Calculated properties

formula	symmetry	case	functional	remark	result	experiment
cubic AlIrMnNb	F$\bar{4}$3m	-	PET-OMat-S (machine-learned potential)	without LO-TO splitting	highest phonon wavenumber at q = 0 (without LO–TO splitting) 304 cm^-1	-
LiNbO3-type MgTiO3	R3c	Ru substituting for Ti, 1 in 8	MGGAC	doubtful	calculated widest gap in the density of states around E$_F$ 1.012 eV	undoped MgTiO3 (R-3): band gap 3.7 eV (298 K)
1T-TiS2	P-3m1	La substituting for Ti, 1 in 9	r2SCAN+D3(BJ)	doubtful	cell length c 5.597 Å	-
SrRh2Ga2	Fddd	-	r²SCAN	-	calculated bandgap 0.00 eV	-